Computed values

compound; system; method; remark; result
CCHCHCCHCC adsorbed on Ru(10-15); -; rev-vdW-DF2; this method missed its lab check; formation energy relative to CH₄(g) and H₂(g) 6.11 eV
Mo(cyclo[CCHCHCHCHCH])(C₆H₆)/Mo(321); -; r2SCAN+rVV10//rev-vdW-DF2; the same calculation in rev-vdW-DF2 missed its lab check; formation energy relative to Mo(s), CH₄(g) and H₂(g) 10.19 eV
interstitial H in a-InGaZnO₄ cooled at a rate of 270 K ps⁻¹; site-averaged, Fermi level at the conduction band minimum (n-type limit), ½H₂ reference; HISS; "a learned potential made the glass; not checked against measurements"; "defect formation energy, q = +1 -0.36 eV; formation energy in charge state -1 (hydride configurations only for charge -1) 0.54 eV"
CCO* on Rh(111); -; RPBE//rev-vdW-DF2; the same calculation in rev-vdW-DF2 missed its lab check; ΔEf (vs. CH₄(g), H₂O(g), H₂(g)) 3.44 eV